SnLi2Rb2O4 (space group C2/m, No. 12) by RPA@r²SCAN => formation energy per atom -1.9 eV per atom
wolframite-type magnesium molybdate (space group P2/c, No. 13) by SCAN+rVV10 => formation energy per atom -2.6 eV per atom [experiment: MgMoO4 (monoclinic, C2/m): formation enthalpy = -1400.4 kJ/mol (298 K)]
HfNb2Te6 (space group P-31m) by vdW-DF-cx => formation energy per atom -0.6 eV per atom
BaPbHgO2Br2 (space group Cm) by SevenNet-l3i5 (machine-learned potential) => formation energy per atom -1.5 eV per atom
SnZrHfC (space group P6_3mc, No. 186) by r²SCAN => formation energy per atom -0.9 eV per atom
Mg5SSe4 (space group Immm, No. 71) by r²SCAN+rVV10 (remark: doubtful: it includes the strain energy of another functional's geometry) => formation energy per atom -1.5 eV per atom
AuLa2Ca (space group R-3m, No. 166) by PET-OMat-S (machine-learned potential) => formation energy per atom -0.3 eV per atom
Au2YGe2 (space group I4/mmm, No. 139) by GGA-PBEsol => formation energy per atom -0.5 eV per atom